gaseous RuI2(CO)⁻, doublet, anion of: carbonyldiiodoruthenium | ωB97X-D3(BJ) | Hirshfeld charge of the ruthenium atom: 0.06 e | Hirshfeld atomic charge of each I: -0.40 e | Hirshfeld charge of the carbonyl ligand: -0.26 e | spin population (Hirshfeld) of the ruthenium atom: 0.93 | Hirshfeld spin population on each I atom: 0.06 | Hirshfeld spin density on the CO ligand: -0.05
gaseous RuCpH(CO)2, name: dicarbonyl(cyclopentadienyl)hydridoruthenium | ωB97X-D3(BJ) | Hirshfeld charge of the ruthenium atom: 0.26 e | Hirshfeld charge on the Cp ligand: -0.02 e | Hirshfeld (stockholder) charge of the terminal H directly attached to the central Ru: -0.09 e | net charge on each carbonyl ligand from Hirshfeld population analysis: -0.08 e
gaseous Ru(dmbd)(CO)3⁻, doublet, rearranged, anion of: tricarbonyl(2,3-dimethylbutadiene)ruthenium | ωB97X-D3(BJ) | Hirshfeld charge of the ruthenium atom: 0.22 e | spin population (Hirshfeld) of the ruthenium atom: 0.54
gaseous Ru(MeCp)H, name: hydrido(methylcyclopentadienyl)ruthenium | ωB97X-D3(BJ) | Hirshfeld charge of the ruthenium atom: 0.28 e | methylcyclopentadienyl ligand charge (Hirshfeld): -0.08 e | Hirshfeld (stockholder) charge of the terminal H directly attached to the central Ru: -0.20 e
gaseous Ru(CO)4(NMe3)⁺, doublet, cation of: tetracarbonyl(trimethylamine)ruthenium | ωB97X-D3(BJ) | Hirshfeld charge of the ruthenium atom: 0.31 e | least positive net Hirshfeld charge on one coordinated CO: 0.07 e | most positive Hirshfeld fragment charge of any coordinated CO: 0.09 e | Hirshfeld charge on the trimethylamine ligand: 0.36 e | spin population (Hirshfeld) of the ruthenium atom: 0.65 | Hirshfeld spin population per carbonyl ligand (minimum value): 0.05
gaseous Ru(CO)5⁻, doublet, anion of: pentacarbonylruthenium | ωB97X-D3(BJ) | Hirshfeld charge of the ruthenium atom: 0.13 e | least positive net Hirshfeld charge on one coordinated CO: -0.33 e | most positive Hirshfeld fragment charge of any coordinated CO: -0.18 e | spin population (Hirshfeld) of the ruthenium atom: 0.24 | Hirshfeld spin population per carbonyl ligand (minimum value): 0.03 | highest Hirshfeld spin population on one carbonyl ligand: 0.60
gaseous Ru(O2CH), name: (formato)ruthenium | ωB97X-D3(BJ) | Hirshfeld charge of the ruthenium atom: 0.43 e | Hirshfeld charge on the formato ligand: -0.43 e | spin population (Hirshfeld) of the ruthenium atom: 2.86 | Hirshfeld spin population on the formato ligand: 0.14
gaseous Ru(C2H4)(CO)⁺, doublet, cation of: carbonyl(ethylene)ruthenium | ωB97X-D3(BJ) | Hirshfeld charge of the ruthenium atom: 0.71 e | Hirshfeld group charge of the ethene (C2H4) moiety: 0.19 e | Hirshfeld charge of the carbonyl ligand: 0.10 e | spin population (Hirshfeld) of the ruthenium atom: 1.00 | Hirshfeld spin population on the ethylene ligand: 0.02 | Hirshfeld spin density on the CO ligand: -0.01
gaseous Ru(acac)2(CO)⁺, doublet, cation of: bis(acetylacetonato)(carbonyl)ruthenium | ωB97X-D3(BJ) | Hirshfeld charge of the ruthenium atom: 0.72 e | Hirshfeld charge on each acetylacetonato ligand: 0.08 e | Hirshfeld charge of the carbonyl ligand: 0.12 e | spin population (Hirshfeld) of the ruthenium atom: 0.82 | Hirshfeld spin population on each acetylacetonato ligand: 0.11 | Hirshfeld spin density on the CO ligand: -0.03
gaseous RuCpH(CO)2⁻, doublet, anion of: dicarbonyl(cyclopentadienyl)hydridoruthenium | ωB97X-D3(BJ) (remark: the ion is at best metastable) | Hirshfeld charge of the ruthenium atom: 0.23 e | Hirshfeld charge on the Cp ligand: -0.49 e | Hirshfeld (stockholder) charge of the terminal H directly attached to the central Ru: -0.11 e | least positive net Hirshfeld charge on one coordinated CO: -0.33 e | most positive Hirshfeld fragment charge of any coordinated CO: -0.30 e | spin population (Hirshfeld) of the ruthenium atom: 0.38
gaseous Ru(CO)3(py)⁺, doublet, cation of: tricarbonyl(pyridine)ruthenium | ωB97X-D3(BJ) | Hirshfeld charge of the ruthenium atom: 0.35 e | least positive net Hirshfeld charge on one coordinated CO: 0.05 e | most positive Hirshfeld fragment charge of any coordinated CO: 0.12 e | Hirshfeld charge on the pyridine ligand: 0.36 e | spin population (Hirshfeld) of the ruthenium atom: 0.97 | Hirshfeld spin population per carbonyl ligand (minimum value): 0.00
gaseous RuCl2(CO)4, name: tetracarbonyldichlororuthenium | ωB97X-D3(BJ) | Hirshfeld charge of the ruthenium atom: 0.32 e | Hirshfeld atomic charge of each Cl: -0.30 e | least positive net Hirshfeld charge on one coordinated CO: 0.04 e | most positive Hirshfeld fragment charge of any coordinated CO: 0.10 e
gaseous Ru(NH2)3, name: triamidoruthenium | ωB97X-D3(BJ) | Hirshfeld charge of the ruthenium atom: 0.49 e | net Hirshfeld charge per NH₂ group: -0.16 e | spin population (Hirshfeld) of the ruthenium atom: 0.95 | Hirshfeld spin on each NH2 group: 0.01
gaseous RuCpCl(CO)2⁺, doublet, cation of: dicarbonylchloro(cyclopentadienyl)ruthenium | ωB97X-D3(BJ) | Hirshfeld charge of the ruthenium atom: 0.44 e | Hirshfeld charge on the Cp ligand: 0.40 e | Hirshfeld charge of the chlorine atom: -0.12 e | net charge on each carbonyl ligand from Hirshfeld population analysis: 0.14 e | spin population (Hirshfeld) of the ruthenium atom: 0.56 | Cp spin population (Hirshfeld): 0.09
gaseous Ru(EtCp)Me⁻, doublet, anion of: (ethylcyclopentadienyl)(methyl)ruthenium | ωB97X-D3(BJ) (remark: a ground state's spin is unsure) | Hirshfeld charge of the ruthenium atom: 0.12 e | Hirshfeld charge of the ethylcyclopentadienyl group: -0.70 e | sum of Hirshfeld atomic charges over the CH3 ligand: -0.42 e | spin population (Hirshfeld) of the ruthenium atom: 0.85 | Hirshfeld spin population on the ethylcyclopentadienyl ligand: 0.10 | Hirshfeld spin population on the methyl ligand: 0.05
gaseous Ru(dmpd)⁻, triplet, anion of: (2,4-dimethylpentadienyl)ruthenium | ωB97X-D3(BJ) | Hirshfeld charge of the ruthenium atom: -0.06 e | Hirshfeld charge on the 2,4-dimethylpentadienyl ligand: -0.94 e | spin population (Hirshfeld) of the ruthenium atom: 1.80 | Hirshfeld spin population on the 2,4-dimethylpentadienyl ligand: 0.20